Calculations on Pt3 Rh1 Ta1 in C2/c, monoclinic with DFT (r2SCAN) yield a (V_xx − V_yy)/V_zz at the Ta site of 0.30.